First-principles data

LuBi$_3$O$_6$ [R-3]; r2SCAN; electronic permittivity 5.21; ionic permittivity 28.6; refractive index 2.28; birefringence 0.105; reflectance below the gap 0.153; electronic polarisability 23.5 Å³ per formula unit